First-principles data

F-covered amorphous HfO2 (6.7 F atoms/nm²), ligand transfer F* + AlH(CH3)2 → H* + AlF(CH3)2, which hands H to a top Hf atom (originally bonded to 5 F and 1 O), 1.19 nm^2 surface supercell by r2SCAN+rVV10 (remark: one patch of a glass that a learned potential made; the surface is metastable, as it has a lower form) => new hydrogen–hafnium bond length in the product 1.82 angstrom